First-principles data

We ran DD-PBE0 on HSE06 geometries on a substitutional Ru impurity at the Ga site (RuGa) in gallium mononitride (charge 0, spin 1/2, about Cs symmetry, nucleus: Ga with 4 N at 1.91 to 1.95 Å, 3.25 Å from the atom with the most spin, mean of 2 alike) and found that its ⁶⁹Ga nuclear quadrupole coupling eQV_zz/h is -4.96 MHz and its integrated spin magnetization in the atom's Voronoi volume is 0.014 electrons.